{"formula": "W2MoTeS2Se3", "case": "two-dimensional crystal", "xc": "PBEsol", "energy of mixing from W2MoS3Se3 and W2MoTe3Se3 as such sheets [meV/atom]": 8.719}
{"formula": "W2MoTe2SSe3", "case": "sheet", "xc": "r2SCAN", "energy of mixing from W2MoS3Se3 and W2MoTe3Se3 as such sheets [meV/atom]": 3.514}